Simulation summary

| Crystal | Space group | Functional | Theoretical band gap [eV] |
|---|---|---|---|
| Sr4Al5La | P4/mmm | r²SCAN+rVV10 | 0.0 |